## InGaZnO4 (amorphous, quench rate = 270 K/ps), In atom (neighbours O at 2.07, 2.13, 2.19, 2.20, 2.20 and 2.45 Å; nearest metal Zn at 2.93 Å; 4.3 Å from the defect) at interstitial H (charge 0; as H on metal; nearest metals Zn at 1.8 Å, Zn at 2.0 Å, In at 2.3 Å, Ga at 2.7 Å and Ga at 3.1 Å)
LAK on r2SCAN geometries results
remark: a learned potential made the glass; this form is never the stable one in HSE06
integrated s spin density within the atom's PAW sphere: -0.002 electrons
np↑ − np↓ within the atomic PAW sphere: -0.001 electrons
spin-up minus spin-down d occupation in the atom's PAW sphere: 0.003 electrons